{"compound": "A-type lanthanum(III) oxide", "system": "N–Zr complex (N_{O}–Zr_{La}), charge -2, at a 6-fold site of O, Cs symmetry", "method": "RPBE at r²SCAN's lattice", "bond length N-Zr (at the defect) [Å]": 2.089}